Computed values

the [Hf(H$_{3}$SiO$_{4}$)(OH)$_{5}$]²⁻ anion in water (octahedral, singlet, ligand bound by 1 O, protonated at O ×3; ligand, in any protonation state: silicate) was studied in B3LYP-D4/C-PCM with no outer waters, where its Hf–ligand bond length (O donor) equals 2.126 Å, its d$_{min}$(Hf–OH) equals 2.090 Å and its longest Hf–OH bond length equals 2.155 Å.